GaAu3Sr2 (space group Pmm2, No. 25) | PET-OMAD-S (machine-learned potential) | Voigt–Reuss–Hill shear modulus 20.04 GPa | VRH Young's modulus 53.47 GPa | ν_VRH 0.334 | longitudinal wave velocity of the polycrystalline aggregate 2.912 km s⁻¹ | shear sound speed (polycrystalline) 1.453 km s⁻¹ | Debye temperature (elastic) 167.4 K
ZrCaP2, (11-20) surface slab, slab thickness of about 9 Å, indexed in the ordered cell, Ca atoms nearest the surface replaced with Cd | PBEsol | work function 4.71 eV
Sn6AuPdSb2 (space group C2, No. 5) | PET-MAD-S 1.6 (machine-learned potential) | E_f -0.04 eV atom⁻¹
GaAl3AsPSb2 (space group Cm) | HSE06 | mass density 4.108 g/cm3 | avg. NN distance r_NN 2.472 angstrom | unit cell dimension a 13.80 angstrom | b-axis lattice constant 4.146 angstrom | lattice parameter c 7.175 angstrom | conventional-cell β 100.0 degrees
LiYbO2, (001) film, about 7 Å thick, with Er for the outermost Yb | r2SCAN (remark: doubtful: the cell isn't fully relaxed; 4f moments left out) | highest spin moment of any atom 2.928 μ_B
GaIn4Zn4Ge3 (space group P1, No. 1) | SevenNet-l3i5 (machine-learned potential) (remark: doubtful: it relaxed to a cell whose proportions differ from the given one's by over 8%) | shear sound speed (polycrystalline) 1.071 km s⁻¹ | Debye temperature (elastic) 131.1 K
Cs2SnHg2Te4 (space group C2/m) | LDA | calculated band-gap energy 0.17 eV
FeRuTaSc (space group F-43m, No. 216), W-on-Ta substitution, 1 out of 8 | PET-OMat-S (machine-learned potential) | substitution energy 1.00 eV
famatinite-type Cu3AsSe4, Pd-on-As substitution, 1 out of 4 | PBEsol | DOS within ~0.4 eV of E_F 0.458 states/eV per atom
Au5Hf (space group C2/m, No. 12), (1 1 0)-oriented surface, 14.4 Å thick film | r2SCAN | DOS within ~0.2 eV of E_F 0.376 states/eV per atom
Sc5Rh4Sn (space group P4/mmm), (110) surface, 6.7 Å film | HSE06 (remark: doubtful: it includes the strain energy of another functional's geometry) | surface energy per unit area 1.59 J/m^2
CdO (cadmium oxide), (101) surface slab, ≈10-Å-thick layer | HSE06 | calculated band-gap energy 2.11 eV